Calculated properties

According to DFT-PBE, a (0 1 0)-oriented surface of orthorhombic Ag2S (silver sulfide) (space group #63) (film thickness 3.7 Å) has a calculated bandgap of 2.16 eV. In experiments on bulk Ag2S (α), the band gap is 1.0 eV (approximate).
At the DFT-PBEsol level, a (1 0 0)-oriented surface of tetragonal ScAuGe (scandium gold germanide) (space group #129) (film thickness 9.5 Å) shows a WF of 3.79 eV.
At the optB88-vdW level, B1 YSb (1 1 0) (film thickness 10.8 Å) shows an average DOS within approximately ±0.2 eV of the Fermi level of 0.345 states/eV per atom.
According to DFT (LDA), a sheet of Janus PtSSe (space group P3m1) (2 layers) (remark: doubtful) has an ionization potential (IP) of 5.91 eV.